{"compound": "α-quartz SiO2(0001) with 9.7 geminal silanol groups per nm², after substitution of Cl for OH at 6.3 per nm²", "system": "recoil ejection of SiCl2 from the surface, kick along the outward normal to the group SiCl2 as a whole, which has 2 Si-O bonds to the surface and whose Si lies 3.86 Å below the highest atom, 1.44 nm² cell at 0 K, one trajectory after a recoil of 27.9 eV, the departing fragment being the kicked atoms with any ligands that hung on them, less any that have broken away", "method": "r²SCAN molecular dynamics", "kinetic energy of the departing fragment along the normal (at 66.77 fs) [eV]": 7.89, "kinetic energy of the departing fragment along the normal (at 80.27 fs) [eV]": 7.08}